Calculated properties

Ti$_2$AlN in P6$_3$/mmc
functional: r2SCAN
density of electronic states g(E) within roughly 0.4 eV on either side of the Fermi level: 0.424 states/eV per atom

Li$_4$NiHg$_2$Sn in R3m, Cu at the Ni position (CuNi), substitution level 1/4
functional: WC
density of electronic states g(E) within roughly 0.4 eV on either side of the Fermi level: 0.331 states/eV per atom

InAl3C3 in P-6m2, neutral C vacancy (4-fold site), 28-atom cell
functional: PBEsol
density of electronic states g(E) within roughly 0.4 eV on either side of the Fermi level: 0.191 states/eV per atom

antiperovskite Sc$_3$AlC
functional: optB88-vdW
density of electronic states g(E) within roughly 0.4 eV on either side of the Fermi level: 0.419 states/eV per atom

Sn$_2$W$_2$S$_4$Te$_3$Se in P3m1
functional: PBEsol
density of electronic states g(E) within roughly 0.4 eV on either side of the Fermi level: 0.365 states/eV per atom

RuNiAl$_2$ in Fm$\bar{3}$m, neutral Ru vacancy (VRu), 32-atom host supercell
functional: r²SCAN+rVV10
density of electronic states g(E) within roughly 0.4 eV on either side of the Fermi level: 0.291 states/eV per atom

Ti$_5$Si$_3$C in P6$_3$/mcm, Zr at the Ti position (ZrTi) (8-fold site), substitution level 1/20
functional: PBEsol
density of electronic states g(E) within roughly 0.4 eV on either side of the Fermi level: 0.568 states/eV per atom

TiZr$_5$N$_6$ in P$\bar{6}$m2
functional: optB88-vdW
density of electronic states g(E) within roughly 0.4 eV on either side of the Fermi level: 0.306 states/eV per atom

HfZrC in Pmn2$_1$, W at the Hf position (WHf), substitution level 1/8
functional: optB86b-vdW
density of electronic states g(E) within roughly 0.4 eV on either side of the Fermi level: 0.599 states/eV per atom

InSn in Pm$\bar{3}$m
functional: PBEsol
remark: doubtful
density of electronic states g(E) within roughly 0.4 eV on either side of the Fermi level: 0.544 states/eV per atom
mixing energy relative to In and Sn in the Im$\bar{3}$m structure: 11.03 meV atom⁻¹

NbW$_2$Mo in P2/m, Hf at the Nb position (HfNb), with 25% hafnium and +1% equibiaxial strain parallel to (001) in the ordered crystal's frame
functional: LDA
density of electronic states g(E) within roughly 0.4 eV on either side of the Fermi level: 0.489 states/eV per atom

B2 AuZn in Pm$\bar{3}$m, In at the Au position (InAu), 12.5% In doping
functional: PBE
density of electronic states g(E) within roughly 0.4 eV on either side of the Fermi level: 0.260 states/eV per atom